First-principles data

compound & space group & case & functional & remark & result \\
\hline
CoCl$_2$ & - & isolated sheet, biaxially strained in plane by +3.6% & r2SCAN & without LO-TO splitting & top optical phonon 246 cm-1 \\
tetragonal MgGeZn$_2$O$_4$ & P$\bar{4}$2m & - & SevenNet-0 (machine-learned potential) & - & energy of formation -1.53 eV/atom \\
monoclinic Ge$_2$BiSbTeSe$_4$ & Cm & (100) in-plane biaxial strain of -3.6% & PET-OMat-S (machine-learned potential) & - & volume 28.2 Å³/atom \\
hexagonal MoNbS$_2$Se$_2$ & P$\bar{6}$m2 & - & PBE & - & density of states within about 0.2 eV of the Fermi level 0.457 states/eV per atom \\
orthorhombic LiGeNbO$_5$ & Pnma & -1.5% axial strain in the [100] direction & PBE & - & longest distance from O to its first shell of neighbours 1.903 Å; mean transverse strain 0.395 % \\
orthorhombic AlAu & Cmmm & - & PET-OMat-S (machine-learned potential) & - & volume 17.3 Å³/atom \\
Pb2Ga2Te5 & Cm & - & PBEsol & - & energy of formation -0.18 eV/atom \\
hexagonal HgO & P6$_3$mc & - & MACE-MPA-0 (machine-learned potential) & - & elastic Debye temperature 109.2 K \\